Formula & Space group & Theory & Result \\
\hline
Cl1 Cu3 I2 & C2/m & r2SCAN+rVV10 & density 5.45 g/cm^3; E$_{coh}$ 3.07 eV per atom \\
Be-doped BP (10^19.3 cm⁻³) grown at 1100 °C with an anion share of 1 & - & r2SCAN & log₁₀(p/cm⁻³) 19.30; acceptor depth 0.0727 eV; log₁₀ of the concentration of compensating charges in cm⁻³ 14.95; solid solubility as log10(atoms/cm³) 18.22; solute supersaturation Δμ 0.457 eV \\